First-principles data

r²SCAN run on CaAg8Bi3 in P3m1 finished: average QTAIM charge of Ca = 1.42 e, average QTAIM charge of Ag = -0.18 e, average QTAIM charge of Bi = 0.00 e